one H substituting for O in amorphous In-Hf-Zn oxide (In:Hf:Zn = 3:1:2), average over sites by DD-PBE0 (remark: a learned potential made the glass; not checked against measurements; leaves out levels buried in the valence band, so may be too shallow; some of its traps are shallow in r2SCAN, and may ionise in a larger cell) -> filled Kohn-Sham defect level relative to the conduction band minimum, charge -1 -1.90 eV
one H substituting for O in amorphous In-Sn-Zn oxide (In:Sn:Zn = 1:1:1), average over sites by r2SCAN (remark: a learned potential made the glass; not checked against measurements; leaves out levels buried in the valence band, so may be too shallow; some of its traps are shallow in r2SCAN, and may ionise in a larger cell) -> filled Kohn-Sham defect level relative to the conduction band minimum, charge -1 -0.05 eV